Calculations on a zirconium atom occupying a titanium lattice site (next to 9 Pd and 5 Ti) in Ti3Pd5 (space group P4/mmm) (substitution level 1/12) with r2SCAN yield an electronic DOS in a window of about ±0.4 eV centered on the Fermi energy of 0.679 states/eV per atom.
Calculations on a neutral vacancy on the molybdenum sublattice (site 3 of 3) in Mo7Ag (space group P4/mmm) (32-atom supercell) with PBEsol yield an electronic DOS in a window of about ±0.4 eV centered on the Fermi energy of 0.873 states/eV per atom.
With PBEsol, we obtain for Zr substituting for La in LaVO3 (space group R-3c) (1 in 6) (remark: not the ground state; doubtful) an electronic DOS in a window of about ±0.4 eV centered on the Fermi energy of 0.450 states/eV per atom, a spin polarization P close to the Fermi level of 83.34 %, a total spin moment per cell of 13 Bohr magnetons and a largest atomic spin magnetic moment of 1.592 Bohr magnetons.
Calculations on a neutral Nb vacancy in Nb2RhCo (space group P4/mmm) (32-atom cell) with vdW-DF3-opt1 yield an electronic DOS in a window of about ±0.4 eV centered on the Fermi energy of 0.999 states/eV per atom.
Calculations on Zn2Ga2Al3 (space group P-1) with LDA yield an electronic DOS in a window of about ±0.4 eV centered on the Fermi energy of 0.366 states/eV per atom.
With HSE06, we obtain for Sc2Zn3Al (space group P63/mmc) an electronic DOS in a window of about ±0.4 eV centered on the Fermi energy of 0.562 states/eV per atom.
With LDA, we obtain for a phosphorus atom occupying a silicon lattice site (site 2 of 9) in GeSi9C2 (space group Pmm2) (substitution level 1/36) an electronic DOS in a window of about ±0.4 eV centered on the Fermi energy of 0.114 states/eV per atom.
Calculations on a neutral Y-on-Pd antisite (next to 8 Pd and 4 Y) in Y2Pd5Ag (space group I4/mmm) (32-atom cell) with r2SCAN+SOC yield an electronic DOS in a window of about ±0.4 eV centered on the Fermi energy of 0.275 states/eV per atom.
Calculations on an oxygen atom occupying a nitrogen lattice site (site 1 of 3) in ZrNb2N3 (space group P-6m2) (substitution level 1/24) with HSEsol yield an electronic DOS in a window of about ±0.4 eV centered on the Fermi energy of 0.225 states/eV per atom.
With LDA, we obtain for Si substituting for Al (next to 6 Cu) in TiCu7Al5 (space group C2) (1 in 10) an electronic DOS in a window of about ±0.4 eV centered on the Fermi energy of 0.365 states/eV per atom.
With r2SCAN+rVV10, we obtain for ZrMnRh2 (space group P4/mmm) (remark: not the ground state) an electronic DOS in a window of about ±0.4 eV centered on the Fermi energy of 0.288 states/eV per atom, a spin polarization P close to the Fermi level of -36.97 % and a largest atomic spin magnetic moment of 4.171 Bohr magnetons.
Calculations on Zr4BN2 (space group P21/m) with r2SCAN+D3(BJ)-ATM (remark: doubtful: the average over energy may be far from the value at the Fermi level itself, and can even change the other way) yield an electronic DOS in a window of about ±0.4 eV centered on the Fermi energy of 0.396 states/eV per atom.
With HSE06, we obtain for NbCoCu (space group Amm2) an electronic DOS in a window of about ±0.4 eV centered on the Fermi energy of 0.551 states/eV per atom, a spin polarization P close to the Fermi level of -11.05 % and a largest atomic spin magnetic moment of 2.135 Bohr magnetons.
With OFR2, we obtain for CaMgAl4 (space group F-43m) an electronic DOS in a window of about ±0.4 eV centered on the Fermi energy of 0.515 states/eV per atom.
Calculations on a hafnium atom occupying a titanium lattice site (next to 4 Ir, 4 Rh and 4 Ti) in Ti3IrRh2 (space group P4/mmm) (substitution level 1/12) with HSE06 yield an electronic DOS in a window of about ±0.4 eV centered on the Fermi energy of 0.731 states/eV per atom.
With r2SCAN, we obtain for a sulfur atom occupying a carbon lattice site in Sc3C2 (space group P-3m1) (substitution level 1/14) an electronic DOS in a window of about ±0.4 eV centered on the Fermi energy of 0.386 states/eV per atom.
With PBEsol, we obtain for Ca3Pt2Ga4 (space group C2/m) an electronic DOS in a window of about ±0.4 eV centered on the Fermi energy of 0.480 states/eV per atom.
Calculations on a silver atom occupying a molybdenum lattice site in Ta2WMo (space group F-43m) (substitution level 1/8) with OFR2 yield an electronic DOS in a window of about ±0.4 eV centered on the Fermi energy of 0.729 states/eV per atom.
With HSE06, we obtain for a vanadium atom occupying a molybdenum lattice site (6-fold site) in tetragonal Mo5Si3 (space group I4/mcm) (with 10% vanadium) an electronic DOS in a window of about ±0.4 eV centered on the Fermi energy of 0.425 states/eV per atom.
With AM05, we obtain for neutral interstitial oxygen in HfZr3Sb2As2 (space group P3m1) (32-atom supercell) an electronic DOS in a window of about ±0.4 eV centered on the Fermi energy of 0.350 states/eV per atom.
Calculations on W3VS6Se2 (space group Imm2) with LDA yield an electronic DOS in a window of about ±0.4 eV centered on the Fermi energy of 0.313 states/eV per atom.
With HSE12s, we obtain for neutral antisite arsenic on the indium sublattice (site 3 of 4) in In8P7As (space group Pmmm) (32-atom supercell) an electronic DOS in a window of about ±0.4 eV centered on the Fermi energy of 0.354 states/eV per atom.
Calculations on a neutral vacancy on the molybdenum sublattice in Ti3MoSi4 (space group Cmc21) (32-atom supercell) with PBEsol yield an electronic DOS in a window of about ±0.4 eV centered on the Fermi energy of 0.494 states/eV per atom.
With r2SCAN-L, we obtain for an indium atom occupying a magnesium lattice site in antiperovskite MgCo3C (space group Pm-3m) (with 12.5% indium) an electronic DOS in a window of about ±0.4 eV centered on the Fermi energy of 0.721 states/eV per atom, a spin polarization P close to the Fermi level of -13.68 %, a total spin moment per cell of 9.229 Bohr magnetons and a largest atomic spin magnetic moment of 0.497 Bohr magnetons.